formula, symmetry, theory, remark, result
P6_3/mmc Sm (0001)/Fm-3m HfO2 (111), -, r2SCAN+rVV10 with HSE06 band edges, this method failed a lab check: a barrier's change between two metals on one substrate; 4f levels left out, electron barrier 0.993 eV; hole barrier 4.44 eV
Fm-3m LaS (100)/R-3m RbDyS2 (0001), -, r2SCAN+rVV10 with HSE06 band edges, this method failed a lab check: a barrier's change between two metals on one substrate; 4f levels left out, electron barrier 2.72 eV; hole barrier 0.423 eV
Pm-3m ErMg (110) deposited on P4_2/mnm TiO2 (110), -, r2SCAN+rVV10, -, shortest distance across 2.12 Å; interface dipole -1.20 eV
"R-3m RbHoO2 (10-14) with a P4_12_12 TeO2 (100) overlayer, fit 2", -, r2SCAN+rVV10 with HSE06 band edges, 4f levels left out, valence offset (film less substrate) -0.529 eV; conduction offset (film less substrate) -1.47 eV
P-3m1 Ta2C (01-11)/Im-3 IrAs3 (110), -, r2SCAN+rVV10 with HSE06 band edges, this method failed a lab check: a barrier's change between two metals on one substrate, electron barrier 1.13 eV; hole barrier -0.399 eV
I-4 Ti3Ge (101) deposited on P-6m2 WC (11-20), -, r2SCAN+rVV10, -, work of separation 4.95 J/m²; shortest distance across 2.10 Å; contact potential -1.03 eV
I-42d CuInS2 (110) with a F-43m LiZnP (110) overlayer, -, r2SCAN+rVV10 with HSE06 band edges, -, valence offset (film less substrate) 0.562 eV; conduction offset (film less substrate) 1.23 eV
BaCdPF, P4/nmm, derived from HSE06 and from an estimate of the branch point (r2SCAN+rVV10), -, shifted height of the branch point above the valence-band top 0.284 eV
I4/mmm ZrH2 (101)/P-3m1 SrMg2Bi2 (10-11), -, r2SCAN+rVV10 with HSE06 band edges, this method failed a lab check: a barrier's change between two metals on one substrate, electron barrier 0.364 eV
"P6_3/mmc Zr (0001) deposited on P6_3/mmc Hf2S (0001), fit 3", -, r2SCAN+rVV10, -, work of separation 4.43 J/m²; shortest distance across 2.64 Å; contact potential -1.76 eV
"P4_2/mnm ZnF2 (100) deposited on P-4m2 CdZnTe2 (100) [zincblende (110)], fit 3", -, r2SCAN+rVV10, -, work of separation 0.400 J/m²; shortest distance across 1.92 Å; interface dipole 0.698 eV
Y4NiGe8, Pmm2, DFT-r2SCAN, -, mass that the first step takes up as Al 4.1 %
F-43m ErNiSb(100) on I-42d CuPN2(101), -, r2SCAN+rVV10, -, work of separation 2.77 J/m²; shortest distance across 1.99 Å; interface dipole -1.27 eV
R-3c LaAlO3 (10-14) with a Pnnm OsSb2 (110) overlayer, -, r2SCAN+rVV10 with HSE06 band edges, -, valence offset (film less substrate) 2.79 eV; conduction offset (film less substrate) -1.57 eV
P63/mmc Pr(0001) on P63/mmc Zr2InN(0001), -, r2SCAN+rVV10, -, work of separation 2.77 J/m²; shortest distance across 3.12 Å; contact potential -1.19 eV
MgZnSe2, I-42d, DFT-HSE06, -, calculated least direct gap 3.01 eV; calculated band gap with spin-orbit coupling 2.88 eV
SrSc2Te4, Pnma, DFT-r2SCAN, -, electronic permittivity by r2SCAN 9.50
Fm-3m Ca (111) deposited on P6_3/mmc InGaO3 (0001), -, r2SCAN+rVV10, this method failed a lab check: work of separation, work of separation 3.42 J/m²
Bi (0001)/rock salt-type KBr (110) interface, -, r2SCAN+rVV10, -, spacing 3.34 Å
MgTi4N5, I4/m, DFT-r2SCAN, -, net magnetic moment 0.00 μB per atom
monolayer CdCl2 stacked on monolayer PtTe2, -, r2SCAN+rVV10 with HSE06 band edges, -, electron barrier from the lower sheet into the upper 0.385 eV
P4/mmm MnAl (001)/P4mm BaTiO3 (100), -, r2SCAN+rVV10 with HSE06 band edges, this method failed a lab check: a barrier's change between two metals on one substrate, electron barrier 0.146 eV; hole barrier 3.14 eV
"I4/mmm Y2BiO2 (001) deposited on Pm-3m TiTc (100), fit 2", -, r2SCAN+rVV10, -, work of separation 2.81 J/m²; shortest distance across 2.69 Å; contact potential 0.755 eV
P63/mmc Na3As(0001) on I4/mmm Ba2ZrO4(001), -, r2SCAN+rVV10 with HSE06 band edges, -, valence offset (film less substrate) 2.33 eV; conduction offset (film less substrate) -1.57 eV
Fd-3m La2Hf2O7 (110) deposited on F-43m YNiBi (110), -, r2SCAN+rVV10, -, work of separation 0.928 J/m²; shortest distance across 1.99 Å; interface dipole -1.70 eV
C2/c BiO2(111) on P-6m2 GaSe(0001), -, r2SCAN+rVV10 with HSE06 band edges, -, valence offset (film less substrate) -2.15 eV; conduction offset (film less substrate) -1.62 eV
Pm-3m ZrIr3 (110) deposited on F-43m AlP (110), -, r2SCAN+rVV10, this method failed a lab check: work of separation, work of separation 4.01 J/m²
Y2Zn2Te, R-3m, DFT-r2SCAN, -, shear modulus 33 GPa; Young's modulus 84 GPa
CdTe/Hg0.5Mg0.5S0.25Te0.75 on CdTe(001), -, HSE06 + SOC, -, electron barrier from the first layer into the second -0.365 eV; hole barrier from the first layer into the second 0.126 eV; calculated first layer's gap 1.27 eV; calculated second layer's gap 1.03 eV
P-43m Cu3TaTe4 (110) with a P6_322 CaTa4O11 (10-12) overlayer, -, r2SCAN+rVV10 with HSE06 band edges, -, valence offset (film less substrate) -3.40 eV; conduction offset (film less substrate) -0.0827 eV
Fm-3m PbF2(110) on F-43m GaAs(110), -, r2SCAN+rVV10, -, work of separation 0.854 J/m²; shortest distance across 1.91 Å; interface dipole -1.43 eV
P-3m1 Ag2BaS2 (0001) deposited on Fd-3m C (111), -, r2SCAN+rVV10, -, shortest distance across 2.05 Å